Calculated properties

We ran r2SCAN on HSE06 geometries on a nitrogen-on-oxygen substitution neighboring a missing oxygen atom in β-Ga2O3 (charge +2, spin 1/2, on the O site with 4 Ga at a mean 2.01 Å and the O site with 3 Ga at a mean 1.87 Å, about C1 symmetry, nucleus: Ga with 3 O at 1.84 to 1.87 Å and 1 N at 1.89 Å, 1.89 Å from the atom with the most spin) and found that its ⁶⁹Ga quadrupole coupling constant is 13.1 MHz and its integrated spin magnetization in the atom's Voronoi volume is -0.003 electrons.
When a missing gallium atom in wurtzite GaN (charge -2, spin 1/2, about Cs symmetry, nucleus: Ga with 4 N at 1.95 to 1.96 Å, 3.49 Å from the atom with the most spin) is calculated with DFT-HSE06, the ⁶⁹Ga quadrupole coupling constant is 2.29 MHz, the EFG asymmetry parameter η is 0.65, the integrated spin magnetization in the atom's Voronoi volume is -0.001 electrons and the integrated p spin density inside the atomic PAW sphere is -0.001 electrons.
We ran PBEsol on HSE06 geometries on a fluorine-on-oxygen substitution neighboring a nitrogen-on-oxygen substitution in monoclinic InGaZnO4 (space group P2/m) (Ga and Zn ordered in rows, charge +1, spin 1/2, on the O site with 2 Ga and 2 Zn at a mean 2.03 Å and the O site with 3 In and 1 Zn at a mean 2.12 Å, about Cs symmetry, nucleus: Ga with 4 O at 1.87 to 2.21 Å and 1 N at 1.92 Å, 1.92 Å from the atom with the most spin, mean of 2 alike) and found that its ⁶⁹Ga quadrupole coupling constant is 20.5 MHz and its integrated spin magnetization in the atom's Voronoi volume is -0.006 electrons.